Calculations on Ag3Cu3Sn2 (space group Pm) (+0.75% uniaxial strain along [010]) with PET-OMAD-S (machine-learned potential) yield an energy relative to the unstrained cell of 0.128 meV/atom and a uniaxial stress, positive in tension of 0.419 GPa.